First-principles data

Task: estimate the RPBE//rev-vdW-DF2 result for the reaction (CH3)2NNH2* → CH3N(CH2)NH2* + H* on Ru(0001) precovered with 0.6 cymene per nm² (1.59 nm² cell, cymene: p-cymene) (remark: the clean surface's cell may differ in width).
Answer: energy of the transition state less that on the clean surface, both relative to the gas 0.32 eV